First-principles data

t-Hf0.5Zr0.5O2 (001) slab in vacuum (P42/nmc, 6 cation layers), indices based on a 3.6 × 3.6 × 5.2 Å unit cell, alternating Hf/Zr layers, 1 substitution(s) of 2 Cl for one O per 26 Å² on each side / HSE06 on r2SCAN+rVV10 geometries (remark: not checked against measurements; the film left that phase as it relaxed, and what it became depends on the search) / excess energy per surface area (mean of both faces, relative to the crystal and free HCl and H2O at 0 K): 0.458 J/m² / energy relative to the bulk monoclinic (P21/c) phase and free HCl and H2O at 0 K: 246.3 meV per cation / energy change from the bare film (per O replaced by 2 Cl, taking up HCl and giving off H2O, negative if favorable): -1.345 eV / magnitude of the difference between its faces' vacuum levels: 0.00 eV
isolated slab with 8 metal-atom layers built from bulk Fm-3m HfO2 in the (110) orientation, 2 H2O adsorbed on each surface per 36 Å² cell / r2SCAN+rVV10 (remark: not checked against measurements; the film left that phase as it relaxed, and what it became depends on the search) / excess energy per surface area (mean of both faces, relative to the crystal and free H2O at 0 K): -0.264 J/m² / energy relative to the bulk monoclinic (P21/c) phase and free H2O at 0 K: 129.2 meV per cation
unsupported 8-cation-layer (011) slab cleaved from ferroelectric o-ZrO2 (Pca21), polar axis [001], F-substituted surfaces, 3 O per 38 Å² on each face exchanged for 2 F apiece / one-shot HSE06 on r2SCAN+rVV10 orbitals and geometries (remark: not checked against measurements; includes the effect of the field from its faces' net charge) / excess energy per surface area (mean of both faces, relative to the crystal and free HF and H2O at 0 K): -0.682 J/m² / energy relative to the bulk monoclinic (P21/c) phase and free HF and H2O at 0 K: -138.9 meV per cation
a free-standing (112) film of 2 cation layers cut from anatase (I41/amd) TiO2, bare / one-shot HSE06 on r2SCAN+rVV10 orbitals and geometries (remark: not checked against measurements; the film left that phase as it relaxed, and what it became depends on the search) / excess energy per surface area (mean of both faces, relative to the crystal): 0.604 J/m²
a free-standing (10-10) film of 4 cation layers cut from α (corundum, R-3c) Al2O3, indexed on a 4.8 × 4.8 × 13.0 Å cell, bare / r2SCAN+rVV10 (remark: not checked against measurements; the film left that phase as it relaxed, and what it became depends on the search) / excess energy per surface area (mean of both faces, relative to the crystal): 2.010 J/m² / energy relative to the bulk α (corundum, R-3c) phase: 965.3 meV per cation / magnitude of the difference between its faces' vacuum levels: 0.00 eV